First-principles data

first intermediate in the aqueous cleavage of the Si-N bond of Si(OH)2-NH in the ring Si(OH)2NH(SiH2NH)3 (a cluster model of silicon nitride) by HF2⁻, 3 further explicit waters, etchant at 1 mol/L, associative path; at this point: adduct by B3LYP-D4/C-PCM -> Si–N(leaving group) distance 1.735 Å, Si–F distance to the incoming group 1.815 Å, angle subtended at the central atom by the added group and the leaving group 87 degrees
fourth transition state in the aqueous cleavage of the Si-N bond of Si(NH2)F2-NH2 (a cluster model of silicon nitride) by acid hydrolysis with H3O⁺, 3 further explicit waters, etchant at 1 mol/L, associative path; at this point: Si-O forms by B3LYP-D4/C-PCM -> Si–N(leaving group) distance 1.915 Å, magnitude of the imaginary vibrational frequency 98 cm⁻¹, d(Si–O) of the forming bond 2.430 Å, angle θ between the incipient bond and the bond to the leaving group (LG) 88 degrees
sixth intermediate in the aqueous cleavage of the Si-N bond of Si(NH2)3-NHSi(OH)3 (a cluster model of silicon nitride) by water (helped by H3PO4), 3 further explicit waters, etchant at 1 mol/L, associative path; at this point: adduct by B3LYP-D4/C-PCM -> Si–N(leaving group) distance 1.711 Å, Si–O distance to the incoming group 1.658 Å, angle subtended at the central atom by the added group and the leaving group 128 degrees
the third transition state in the aqueous cleavage of the Si-N bond of Si(NHSiH3)2F-NHSiH3 (a cluster model of silicon nitride) by water (helped by H3PO4), 3 further explicit waters, etchant at 1 mol/L, associative path; at this point: H transfer by B3LYP-D4/C-PCM -> Si–N(leaving group) distance 1.800 Å, magnitude of the imaginary vibrational frequency 910 cm⁻¹
gaseous Si(NH2)2(NMe2)2 by PBE0-D3(BJ) -> R(Si-N), central atom-ligand 1.721 Å, central Si atomic charge from intrinsic atomic orbitals 1.51 e, Bader charge of the central Si atom 3.15 e
the third transition state in the aqueous cleavage of the Si-N bond of Si(NH2)2F-N(SiH3)2 (a cluster model of silicon nitride) by acid hydrolysis with H3O⁺, 3 further explicit waters, etchant at 1 mol/L, associative path; at this point: 2 H transfers by B3LYP-D4/C-PCM -> Si–N(leaving group) distance 1.749 Å, magnitude of the imaginary vibrational frequency 453 cm⁻¹
third transition state in the aqueous cleavage of the Si-N bond of Si(OSi(OH)3)(OH)2-NHSiH3 (a cluster model of nitride with silica on it) by OH⁻, 3 further explicit waters, etchant at 1 mol/L, associative path; at this point: Si-N breaks by B3LYP-D4/C-PCM -> Si–N(leaving group) distance 2.351 Å, magnitude of the imaginary vibrational frequency 148 cm⁻¹
the second intermediate in the aqueous cleavage of the Si-N bond of Si(NH2)2(OH)-NHSiH3 (a cluster model of silicon nitride) by F⁻, 3 further explicit waters, etchant at 1 mol/L, associative path; at this point: adduct by B3LYP-D4/C-PCM -> Si–N(leaving group) distance 2.163 Å, Si–F distance to the incoming group 1.701 Å, angle subtended at the central atom by the added group and the leaving group 179 degrees
the second intermediate in the aqueous cleavage of the Si-N bond of Si(NH2)2F-NHSiH3 (a cluster model of silicon nitride) by HF2⁻, 2 further explicit waters, etchant at 1 mol/L, associative path; at this point: adduct by B3LYP-D4/C-PCM -> Si–N(leaving group) distance 1.725 Å
C6H5NH2 + cyclo-(OSiH2OSiH2) → C6H5NHSiH2OSiH2OH transition state (gas phase), singlet path; second reactant: a molecular model of a siloxane ring of two Si; surface modeled: silica by ωB97X-D3(BJ) -> bond-forming Si···N distance 1.90 Å, Si–N Mayer bond order (forming bond) 0.73
first transition state in the aqueous cleavage of the Si-N bond of Si(NH2)3-NH2 (a cluster model of silicon nitride) by HF with acetic acid, 3 further explicit waters, etchant at 1 mol/L, its parts already together, associative path; at this point: Si-F forms by B3LYP-D4/C-PCM -> Si–N(leaving group) distance 1.866 Å, magnitude of the imaginary vibrational frequency 136 cm⁻¹, d(Si–F) of the forming bond 2.224 Å, angle θ between the incipient bond and the bond to the leaving group (LG) 76 degrees
the first transition state in the aqueous cleavage of the Si-N bond of Si(NHSiH3)2F-NHSiH3 (a cluster model of silicon nitride) by HF with H3O⁺, 3 further explicit waters, etchant at 1 mol/L, its parts already together, associative path; at this point: Si-F forms by B3LYP-D4/C-PCM -> Si–N(leaving group) distance 1.827 Å, magnitude of the imaginary vibrational frequency 89 cm⁻¹, d(Si–F) of the forming bond 2.580 Å, angle θ between the incipient bond and the bond to the leaving group (LG) 72 degrees